1. intact N2 molecule in the interstitial space of amorphous In–Ga–Zn oxide (In/Ga/Zn = 1/2/1), mean over sites beside voids: DD-PBE0 + transition-state theory with r2SCAN prefactors (remark: a learned potential made the glass; not checked against measurements; a lower hop is often missed; one hop doesn't show how mobile it is) log10 k for the minimum-barrier hop of N2 to a new site (k in s⁻¹), q = 0, at 100 °C -16.5, log10 k for the minimum-barrier hop of N2 to a new site (k in s⁻¹), q = 0, at 250 °C -8.2, log10 k for the minimum-barrier hop of N2 to a new site (k in s⁻¹), q = 0, at 400 °C -3.6
2. amorphous indium gallium zinc oxide (In:Ga:Zn = 3:2:1 in atomic ratio) with interstitial hydrogen, mean over sites: HSE06 (relaxed in HSE06) + transition-state theory with r2SCAN prefactors (remark: a learned potential made the glass; not checked against measurements; in r2SCAN it would probably ionise first at some sites) log10(k/s⁻¹) of the lowest-barrier metal-to-metal H hop at 100 °C, q = -1 2.7